- In (space group I4/mmm), bct, (011)[1-11] shear, other stress components relaxed: r2SCAN (remark: in r2SCAN the structure is unstable, or nearly so, even before it's strained) distance between the In-In neighbours that the load stretches most (at 7.4% shear strain) 3.556 Å, distance between the In-In neighbours that the load stretches most (at 7.9% shear strain) 3.564 Å, distance between the In-In neighbours that the load stretches most (at 8.8% shear strain) 3.582 Å, distance between the In-In neighbours that the load stretches most (at 10.5% shear strain) 3.618 Å